Calculated properties

r²SCAN run on BaY2F8 (BYF) (space group C2/m) finished: ω_LO,max = 504 cm^-1
r²SCAN run on HP2-silicon(IV) sulfide finished: ω_LO,max = 626 cm^-1